Computed values

compound; symmetry; system; functional; result; measured
ZrScP; P-3m1; -; r2SCAN; ΔEf -0.89 eV/atom; -
HfTi2N3Br3; Pmmn; -; PBE; "density 4.63 g/cm3; energy relative to competing phases 22 meV/atom; E_coh 5.56 eV/atom"; -
YLiP2Se6; P-31c; -; r2SCAN+D4; net magnetization 0.00 μB/atom; -
Ni3O4; Fd-3m; -; r2SCAN+U; atomic volume 9.8 A^3/atom; -
TiICl2; P1; -; r2SCAN+U; net magnetization 0.25 μB/atom; -
Ga2MnN3; Imm2; -; r2SCAN; "density 5.66 g/cm3; energy relative to competing phases 161 meV/atom; E_coh 4.35 eV/atom; density of states at the Fermi level 0.25 per eV per atom"; -
gamma-PdCl2; -; start: r²SCAN; G0W0@r2SCAN; "minimum direct G0W0 band gap (r2SCAN starting point) 2.37 eV; minimum direct gap minus fundamental gap from G0W0 on top of r2SCAN 0.33 eV"; -
MgTe2O5; Pnma; -; HSEsol; net magnetization 0.00 μB/atom; -
TiUO5; C2/c; -; r2SCAN+rVV10; "density 6.74 g/cm3; energy relative to competing phases -16 meV/atom; E_coh 6.91 eV/atom"; -
Ba(OH)2·H2O; Cm; -; r2SCAN+rVV10; ΔEf -1.61 eV/atom; Ba(OH)2(H2O) (phase not stated): formation enthalpy -298.4 kcal/mol (298 K)
NaFeIr2O8; C2/c; -; r2SCAN+U; "density 7.32 g/cm3; energy relative to competing phases 36 meV/atom"; -
RhSr2H5; I4mm; -; r2SCAN; atomic volume 13.8 A^3/atom; -
Lu3C4; P4/mmm; no spin; r2SCAN; ΔEf -0.47 eV/atom; -
CrAl2GaO6; R3; -; r2SCAN+U; "largest atomic magnetic moment 2.40 Bohr magnetons; min(E_non-FM) − EFM -71.9 meV per magnetic atom"; -
Ni2SiAs; P21/m; -; r2SCAN; net magnetization 0.00 μB/atom; -
ordered CdGa0.75Al1.25S4; I-4; -; r2SCANh; atomic volume 22.7 A^3/atom; -
FeMgK2H6; P-3m1; nonmagnetic calculation; r2SCAN; atomic volume 13.7 A^3/atom; -
Fe2Mn2ThSi4; P4mm; -; r2SCAN; "largest atomic magnetic moment 2.33 Bohr magnetons; net magnetization 0.00 T; magnitude of the spin polarization at the Fermi level 0.0 %; min(E_non-FM) − EFM -6.2 meV per magnetic atom"; -
Sn3Pd2NiDy3; P-62m; -; PBE; "density 9.67 g/cm3; energy relative to competing phases -20 meV/atom; density of states at the Fermi level 0.35 per eV per atom"; -
HgCs2GePo4; I-42m; -; r2SCAN+rVV10; net magnetization 0.00 μB/atom; -
Pt5Pd4RuMn2; Cmmm; -; r2SCAN; atomic volume 15.0 A^3/atom; -
Pt3Te2Se4; C2/m; -; a Pourbaix diagram; "fraction of atoms, not counting oxygen and hydrogen, that pass into solution or the gas phase at pH 1 and a potential of 0.8 V 67 %; volume of O-bearing solid corrosion products normalized to the volume of material consumed (pH 1, 0.8 V) 0.0; ΔG_pbx (pH 1, 0.8 V) 0.33 eV/atom"; -
1T-MnLi2O2; -; double counting: following, kelvin: 600; PBEsol+DMFT at 600 K; magnetic-ion character at the poorer band edge in DMFT, set to 0 if gapless or if a wide band determines the gap 0.0 %; -
La2SbO2; I4/mmm; -; r2SCAN; "density 6.21 g/cm3; E_coh 6.17 eV/atom; density of states at the Fermi level 0.17 per eV per atom"; -